Ag8Al [I4/mmm] (+3% biaxial (110) strain at constant perpendicular cell length) was studied in EAM (force field), where its softest optical mode frequency at q = 0 (negative if unstable) equals 67.86 cm-1.
BaRaCaSeO6 [F-43m] (lattice parameters set to BaRaCaTeO6 values) was studied in PBEsol, where its softest optical mode frequency at q = 0 (negative if unstable) equals 88.62 cm-1, its mean electronic dielectric constant ε_∞ equals 4.269, its static refractive index n(0) averaged over directions equals 2.066 and its optical birefringence (extraordinary minus ordinary) equals 0.000.
Within PET-MAD-S 1.6+D3(BJ) (machine-learned potential), MgCd2HgSe4 [P3m1] is found to have a softest optical mode frequency at q = 0 (negative if unstable) of 25.46 cm-1, a mean phonon thermal conductivity κ_ph at a temperature of 300 K of 1.604 W/m-K, a 300 K lattice thermal conductivity (LTC) transverse to the c axis of 1.993 W/m-K, a c-axis lattice thermal conductivity at 300 K of 0.827 W/m-K and an isotopically pure lattice thermal conductivity κ_pure at 300 K, averaged over x, y and z of 1.647 W/m-K.
Within PBEsol, BaSnTeO6 [P-6c2] is found to have a softest optical mode frequency at q = 0 (negative if unstable) of 50.50 cm-1, a mean electronic dielectric constant ε_∞ of 3.528, a static refractive index n(0) averaged over directions of 1.878 and an optical birefringence (extraordinary minus ordinary) of -0.143.
MgCd2ZnTe4 [Amm2] was studied in PBEsol, where its softest optical mode frequency at q = 0 (negative if unstable) equals 29.00 cm-1.
zirconium monotelluride (ZrTe) [P-6m2] (+1.5% uniaxial deformation along [11-20], cell otherwise fixed) was studied in WC, where its softest optical mode frequency at q = 0 (negative if unstable) equals 198.5 cm-1.
Within r2SCAN, CrTiSi3C5 [P3m1] (+1% biaxial strain in the (0001) plane) is found to have a softest optical mode frequency at q = 0 (negative if unstable) of 93.91 cm-1.
Within r2SCAN+D3(BJ), Rb2CdF2I2 [I4/mmm] is found to have a softest optical mode frequency at q = 0 (negative if unstable) of 40.80 cm-1, a mean electronic dielectric constant ε_∞ of 3.173, a static refractive index n(0) averaged over directions of 1.781 and an optical birefringence (extraordinary minus ordinary) of 0.147.
Within r2SCAN, SrCu2O2 [I41/amd] is found to have a softest optical mode frequency at q = 0 (negative if unstable) of 56.81 cm-1, a mean electronic dielectric constant ε_∞ of 5.548, a static refractive index n(0) averaged over directions of 2.356 and an optical birefringence (extraordinary minus ordinary) of -0.068.
Within PBEsol, Co2FeAl [Fm-3m] (+0.75% uniaxial strain along [111]) is found to have a softest optical mode frequency at q = 0 (negative if unstable) of 241.7 cm-1.
Within r2SCAN, thallium bismuth sulfide (TlBiS2) [R-3m] (pressurized to 0.5 GPa) is found to have a softest optical mode frequency at q = 0 (negative if unstable) of 40.56 cm-1.
HfCu2Al [Fm-3m] (lattice parameters set to TiCu2Al values) was studied in PBEsol, where its softest optical mode frequency at q = 0 (negative if unstable) equals 170.0 cm-1, its electron-phonon coupling parameter equals 0.297 and its electronic MFP λ_e (T = 300 K) equals 9.922 nm.